According to RPBE against the same structure relaxed again, Fe2P-type GePt2 (compare: structure) has an energy in RPBE above the lower structure in its try's report of 56 meV per atom.